Computed values

Ge_B at the As core of the 90° Shockley partial dislocation in BAs (F-43m, no. 216) (Burgers vector 1/6⟨112⟩, line along ⟨110⟩, glide plane (111), core structure: glide set, with the double-period reconstruction, one defect per 13.5 Å of line) was studied in HSE06 on r²SCAN geometries (remark: the same calculation in r2SCAN missed its lab check in Si; the core shifts or is rebuilt, so it depends on the defects' spacing; includes the potential of a charged line, which depends on the cell), where its binding energy to the dislocation (positive = attractive) at a Fermi level 0.13 eV above the VBM equals 0.69 eV and its binding energy to the dislocation (positive = attractive) at a Fermi level 0.89 eV above the VBM equals 1.55 eV.
Within HSEsol, a Zn substitutional on Sn complexed with interstitial H in rutile SnO2 (ground-state structure at each charge state q) (remark: not checked against measurements) is found to have a min eig(Pij), elastic dipole tensor, q = -1, EF − E_VBM = 0 (positive for expansion) of 0.0 eV, an intermediate principal value of the elastic dipole tensor (positive = expansive) for charge state -1, Fermi level at the VBM of 3.6 eV and a maximum principal elastic dipole, charge -1, EF − E_VBM = 0 (positive for expansion) of 5.9 eV.
Within HSE06//r²SCAN+rVV10, the reaction HF(g) → HF(surface, split or whole) on (0001)-oriented GaN with OH (θ = 0.75) and H2O (θ = 0.25) preadsorbed on separate top Ga atoms, plus HF adsorbed at an areal density of 1.9 × 10¹⁴ cm⁻² (surface unit cell of 1.05 nm²) (remark: not checked against measurements; a rebuilt layer, which a real surface needn't reach; the polar slab has an unscreened field; the starting surface has a lower form) is found to have a mean ΔE_rxn from zero up to this coverage of -1.61 eV.
Sr on Hf's site in monoclinic HfO2 (P21/c) (charge -1, spin 1/2, about C1 symmetry, nucleus: O with 2 Hf at 2.02 to 2.09 Å, 1 O at 2.09 Å and 1 Sr at 2.38 Å, with the most spin) was studied in r²SCAN on HSE06 geometries (remark: this charge is never the stable one; in a test radical the isotropic part was over 25% off the all-electron value), where its ¹⁷O isotropic hyperfine coupling constant equals -81.5 MHz and its anisotropic part b of the ¹⁷O hyperfine interaction (A∥ = a_iso + 2b) equals -87.0 MHz.
A Cd substitutional on La in A-type La2O3 was studied in r²SCAN with HSE06 band edges (remark: r2SCAN misplaces the host's 4f levels; the host's gap may be too narrow; this method missed its lab check), where its (-/3-) transition level above the valence band equals 4.29 eV and its (-/3-) transition level below the conduction band equals 1.00 eV.
Within r2SCAN, an O atom (neighbours In at 2.15 Å (which has 6 O), In at 2.17 Å (5 O), In at 2.28 Å (6 O), In at 2.37 Å (5 O); 2.5 Å from the defect) at an O vacancy (charge +2; the missing O was bonded to 3 In; nearest metals In at 2.3 Å, In at 2.7 Å, In at 2.8 Å, Zn at 2.9 Å and Zn at 3.0 Å) in amorphous indium zinc oxide with an atomic In:Zn ratio of 2:1 (remark: such values missed their lab check; a learned potential made the glass; includes a lasting rearrangement of the glass) is found to have a ¹⁷O quadrupolar coupling constant C_Q of 3.29 MHz and an electric field gradient asymmetry parameter of 0.73.
Within transition-state theory with Eckart tunneling on PBE0-D3(BJ)//ωB97X-D3(BJ), the homogeneous gas-phase reaction of the Nb(N(CH3)2)5 precursor with Si2H6 (silylated product Nb(N(CH3)2)4(SiH3), byproduct SiH3N(CH3)2) (remark: not checked against measurements) is found to have a log10 rate constant (cm3 molecule-1 s-1, 100 °C, high-P limit) of -32.3, a log10 rate constant (cm3 molecule-1 s-1, 200 °C, high-P limit) of -29.0, a log10 rate constant (cm3 molecule-1 s-1, 300 °C, high-P limit) of -26.9 and a log10 rate constant (cm3 molecule-1 s-1, 400 °C, high-P limit) of -25.4.
An O atom (bonded to 1 In, 2 Ga and 1 Zn; 3.84 Å from the defect) at an O vacancy with one H 2.5 Å away (charge +1; as H on metal; the missing O was bonded to 3 Ga; the metals nearest to the vacant site are Ga at 1.8 Å, Ga at 2.2 Å, Ga at 2.3 Å, Zn at 2.8 Å and Ga at 3.1 Å) in amorphous In-Ga-Zn oxide (In:Ga:Zn = 1:4:1) was studied in HSE06 on r²SCAN geometries (remark: such values missed their lab check; a learned potential made the glass), where its ¹⁷O quadrupolar coupling constant C_Q equals -2.49 MHz.
Within ωB97X-D3(BJ), the product-side complex in the gas-phase protolytic ligand exchange ScH2Br + H2 → ScH3 + HBr (multiplicity = 1) is found to have a ΔS with respect to the free reactants at 298 K and 1 bar of -84.0 J/(mol K) and a net Hirshfeld charge on the first reactant moiety of 0.11 e.
the reaction Ni(CH2CHCH2)2* → Ni(CH2CHCH2)* + CH2CHCH2* on Ni-terminated δ-Ni2Si(100) (axes b < a < c) precovered with 2.9 N(CH3)2 per nm² (1.05 nm² surface supercell) was studied in optB88-vdW//rev-vdW-DF2 (remark: the same calculation in rev-vdW-DF2 missed its lab check on clean surfaces' barriers; the layer rearranges into a higher form than its reference, and a lower one may exist; the clean surface was searched harder than the layer; DFT didn't follow the whole path; it binds differently on the clean surface), where its ΔETS relative to the clean surface (gas-phase reference for both) equals 1.53 eV.
A La substitutional on Cd in zinc-blende CdTe was studied in DD-RSH-CAM (remark: this method missed its lab check), where its highest stable charge state equals 1 e and its lowest value of q among the stable charge states equals 0.00 e.
Within HSE06-D3(BJ)//r²SCAN+rVV10 with a ωB97M-V cluster correction, the reaction Ga(C2H5)3(g) → Ga(C2H5)2* + C2H5* (dissociative adsorption) at two bonded surface atoms (bare Ge and bare Ge) on Ge(110) surface with its remaining dangling bonds terminated by H (surface cell area 1.36 nm²) (remark: r2SCAN+rVV10 missed its lab check on barriers; a lower path may exist) is found to have a surface reaction barrier from the adsorbed reactant, E_act of 0.25 eV, an apparent activation energy (TS relative to the separated reactants) of -0.60 eV, an activation energy of the reverse reaction of 1.70 eV and a ΔE‡_overall, largest rise from any state to a subsequent one of 0.25 eV.
The reaction N-H* + B(NMe2)3 → N-B(NMe2)2* + HNMe2 (first ligand exchange) on β-Si3N4(0001) slab with 6.0 NH2 and 6.0 NH surface sites per nm² (1.50 nm² surface cell) was studied in HSE06-D3(BJ)//r²SCAN+rVV10 with a ωB97M-V cluster correction (remark: not checked against measurements), where its binding energy of the reactant to the surface (negative if bound) equals -0.78 eV, its E_rxn (non-interacting reactants to non-interacting products) equals -0.09 eV, its reaction energy from isolated reactants to adsorbed products (before desorption) equals -0.45 eV and its desorption energy of the gas-phase product equals 0.36 eV.
Within RPBE//r²SCAN+rVV10, the reaction 1/2 O2(g) → O(surface) on niobium (110) surface, bare before adsorption, with 26.1 × 10¹⁴ O atoms/cm² adsorbed (surface unit cell of 0.92 nm²) (remark: r2SCAN+rVV10 missed its lab check; a rebuilt layer, which a real surface needn't reach) is found to have a mean ΔE_rxn from zero up to this coverage of -3.79 eV and an incremental reaction energy, averaged from 19.5 per nm² up to this coverage of -3.20 eV.
Within r²SCAN on r²SCAN+rVV10 geometries, a C atom (in C8H21N2Si; bonded to 3 H and C, and to Cu of the surface) of reacted SiH2(NHtBu)2 (split into C8H21N2Si (on Cu and O) and OH (with O from the slab, with no bond to the surface)) on clean (111) surface of Cu2O (coverage 0.81 × 10¹⁴ cm⁻²) (remark: another termination may be more stable; the surface is metastable, as it has a lower form; includes a rearrangement of the slab; other products may be lower) is found to have a ground-state partial charge on C from Bader analysis of -0.08 e, a Bader charge on core-ionised C, counting the hole's positive charge of -1.11 e and an adsorbate Bader electron gain in the core-hole state (overstates charge transfer) of 0.23.
an O vacancy–N complex in the interface region of SiO2 on Si(001), model no. 2 (depth in Si = 0.8 Å, relative to interface 1) was studied in TASK (remark: one site in one model; shallow levels aren't counted; includes a wider rearrangement of the stack; its depth differs with its charge), where its equilibrium trap charge state with EF at Ev of Si equals 1 e and its equilibrium defect charge for the Fermi level at EC of Si equals -1 e.
Within rev-vdW-DF2//r²SCAN+rVV10, the reaction I(g) → I(surface) on silicon (100) surface, initially bare with p(2×2) buckled dimers, with 3.4 × 10¹⁴ I atoms/cm² adsorbed (surface unit cell of 1.18 nm²) (remark: r2SCAN+rVV10 missed its lab check on metals) is found to have a mean ΔE_rxn from zero up to this coverage of -2.98 eV.
Ir_i in amorphous La2O3 (q = +2 e, Fermi level in mid-gap, arithmetic mean over the global-minimum sites of the cells) was studied in HSE06 on r²SCAN geometries (remark: not checked against measurements; a learned potential made the glass; the glass settled further in some cells), where its solution energy relative to a free Ir atom equals -5.37 eV.
Within HSE06 on r²SCAN geometries, an O atom (bonded to 1 In and 2 Ga at 1.85 to 2.06 Å) in amorphous In-Ga oxide (In:Ga = 1:2) (defect-free, quenched sample 3) (remark: such values missed their lab check; a learned potential made the glass) is found to have a ¹⁷O quadrupolar coupling constant C_Q of 5.57 MHz.
the aqueous cleavage of the Sc-N bond of ScF2(H2O)-NHSc(OH)2(H2O) (a cluster model of ScN) by HF2⁻ (3 further explicit waters, etchant at 1 mol/L, a path on which the metal first binds the new group) was studied in r²SCAN-D4/SMD//B3LYP-D4 (remark: this method missed its lab check; the change with temperature is unreliable; the metal has fewer neighbors than in many solids, so may react far more easily than its film; the metal may hold too few waters; ωB97M-V's barriers on metals are below measured ones; forms with a further bridge, which can be much lower, were left out), where its log10 of the per-bond transition state theory rate in s⁻¹ at 80 °C in 1 M etchant equals 7.8.
Within PBEsol, In transport along the coincidence interface of Rh(111) with SiO2(0001) (α-quartz, O-terminated) (commensurate 13:4 interface supercell, rotated 13.9°, SiO2 strained -1.5%/-1.5%) (remark: the same calculation in r2SCAN missed its lab check; an idealized interface; metastable, as the host can rebuild around the defect) is found to have a segregation energy relative to the most stable site in bulk Rh (negative = favourable) of -1.36 eV.
Within r²SCAN+rVV10, a Ge dangling bond (backed by two Ge and one O) near the interface of HfO2 on Ge(001) (0.4 Å into the Ge from interface 2, the lower (001) face of Ge against HfO2, total charge 0, reaction: Ge-H + H′2 → Ge-H′ + HH′) (remark: one path at one site in one model; an end point may not be fully relaxed; more than one step, with one saddle converged; not checked against measurements) is found to have a reverse reaction barrier of 0.61 eV.
Within HSE06, an Ag substitutional on Si in zinc-blende SiGe (F-43m, no. 216) (chemically ordered alloy, total spin moment of 2 μ_B in the -1 charge state and 1 μ_B in the -2 charge state) (remark: the spin is unsure) is found to have a (-/2-) double acceptor level above the valence band of 0.88 eV and a (-/2-) double acceptor level below the conduction band of 0.21 eV.
Within binary-encounter-Bethe (BEB) theory on G0W0 levels//ωB97X-D3(BJ), gaseous SiCl3(OtBu) (name: (tert-butoxy)trichlorosilane) (remark: not checked against measurements) is found to have a total electron ionization cross section at 100 eV of 24.5 Å², a total electron ionization cross section at 200 eV of 19.3 Å², a total electron ionization cross section at 500 eV of 11.2 Å² and a total electron ionization cross section at 1000 eV of 6.77 Å².
interstitial H in non-crystalline In-Ga oxide of metal ratio In:Ga = 3:1 (sample #4 (180 atoms), Fermi level at the CBM, relative to ½H2) was studied in HISS (remark: a learned potential made the glass; the activation energy is too high, to judge by measurements; corrected for the glass's own relaxation), where its sum of the lowest formation energy and the long-range migration barrier, charge +1 equals 0.19 eV.
the reaction Ir(hfac)(CO)2* → Ir(CO)2* + hfac* on Ir(111) precovered with 6.2 CH3 per nm² (1.61 nm² cell, hfac: hexafluoroacetylacetonate) was studied in rev-vdW-DF2 (remark: the barrier may be too high, as the path starts above the reactants' lowest state), where its Ir-O bond length in the transition state (breaking bond) equals 2.68 Å, its magnitude of the imaginary frequency at the transition state in the rigid-slab approximation equals 46 cm^-1, its net Bader charge of the adsorbate at the transition state equals -0.66 e and its ZPE correction to the forward barrier equals -0.05 eV.
Within LDA, a (100) superlattice of anatase TiO2 and SiO2 (2 and 1 cation planes in turn, stress-free, space group P1, the ideal anatase cell's axes, single domain at 0 K and fixed strain) (remark: the same calculation in r2SCAN+rVV10 missed its lab check) is found to have a cross-plane relative permittivity εr between applied fields of ±1 MV/cm of 26.0, an induced dipole moment per unit volume perpendicular to the layers at 1 MV/cm of 2.22 μC/cm² and an energy storage density at 1 MV/cm perpendicular to the layers of 1.10 J/cm³.
Within DD-PBE0 on r²SCAN+rVV10 geometries, rock-salt CaO with 2 Mg for Ca in 16 formula units (one quasi-random cell, stress-free, space group Fmmm) (remark: not checked against measurements) is found to have a computed bandgap of 6.36 eV.
A La substitutional on Zr in HfZrO4 (Pc, no. 7) (spin-polarized, total moment 2 μB at charge state +1 and 1 μB at charge state 0) was studied in DD-r²SCAN (remark: the same atoms are lower as another defect), where its mass-weighted displacement ΔQ between charge states +1 and 0 equals 3.00 amu^½ Å and its maximum atomic displacement between charge states +1 and 0 equals 0.20 Å.
Within r2SCAN, a Sc substitutional on Al in Ga7AlAs8 (F-43m, no. 216) (ordered phase of the alloy) is found to have a Bader charge on Sc for defect charge state q = 0 of 1.67 e.
The reaction C2H5* + H* → C2H6(g) (recombinative desorption) at two bonded surface atoms (Ga-C2H5 and As-H) on otherwise adsorbate-free GaAs(110) surface (surface cell area 1.35 nm²) was studied in transition-state theory on rev-vdW-DF2//r²SCAN+rVV10 (remark: r2SCAN+rVV10 missed its lab check on barriers; a higher saddle may lie on the way), where its log10 of the rate constant in s⁻¹ at 400 °C equals 2.9, its log10 of the rate constant in s⁻¹ at 550 °C equals 4.8 and its log10 of the rate constant in s⁻¹ at 700 °C equals 6.1.
Within optB88-vdW//rev-vdW-DF2, the (hexafluoroacetylacetonato)(1,5-cyclooctadiene) Cu H-loss step Cu(hfac)(cod)* → Cu(cyclo[CCH2CH2CHCHCH2CH2CH])(hfac)* + H* on Al-terminated θ-CuAl2(001) precovered with 3.8 CH3 per nm² (1.83 nm² cell, cod: 1,5-cyclooctadiene, hfac: hexafluoroacetylacetonate) (remark: the same calculation in rev-vdW-DF2 missed its lab check on clean surfaces' barriers; the surface itself rearranges; the search may have missed a lower arrangement of the layer; the barrier may be too low, as DFT didn't follow the whole path; the clean surface was searched harder than the layer; the clean surface's value is doubtful; it binds differently on the clean surface) is found to have a ΔETS relative to the clean surface (gas-phase reference for both) of -0.48 eV.